First-principles data

formula	symmetry	theory	volume [Å³ per atom]
SrMgCu2Zn2	P-3m1	PET-OMat-S (machine-learned potential)	20